Simulation summary

We ran HSE03 on intermetallic MgLa2 (I4/mmm) and found that its calculated band gap is 0.00 eV.